Ag3Zn4Al4 (P-1) by HSE06 hybrid DFT -> theoretical band gap 0.00 eV
CuGePS(112̄0) surface (R3m, rhombohedral), 9.3-Å-thick slab by HISS -> theoretical band gap 1.19 eV
ordered NaLuSe₁.₂₅S₀.₇₅ (Cm, monoclinic) by HSEsol -> theoretical band gap 2.80 eV
TiIrAu intermetallic (C2/m, monoclinic), (100) surface, 4.4-Å-thick slab by r2SCAN meta-GGA -> theoretical band gap 0.00 eV
VNICl₃ (P1̄, triclinic) by HLE17 -> theoretical band gap 1.17 eV
rubidium lithium iridium hydride Rb₂LiIrH₆ (P3̄m1, trigonal), (112̄0) surface, 8.9-Å-thick slab by r2SCAN meta-GGA -> theoretical band gap 2.55 eV
Ba₂MgBi₂ intermetallic (Cmc2₁, orthorhombic), (100) surface, 9.9-Å-thick slab by DFT (PBEsol) -> theoretical band gap 0.47 eV
Pt2ZnGe2 (P-3m1), (11-20) surface, 8.6 Å film by HISS -> theoretical band gap 0.00 eV
barium lanthanum yttrium oxide Ba₈LaYO₁₀ (P4, tetragonal) by SOGGA -> theoretical band gap 0.00 eV
Ta₃Mo intermetallic (P2₁/m, monoclinic), (100) surface, 10.6-Å-thick slab by HSE06 hybrid DFT -> theoretical band gap 0.00 eV
FeIr2Ni8 (C2/m), (100) surface, 12.3 Å film by BLYP -> theoretical band gap 0.00 eV
InAlBP₃ (Pmn2₁, orthorhombic) by HISS -> theoretical band gap 1.45 eV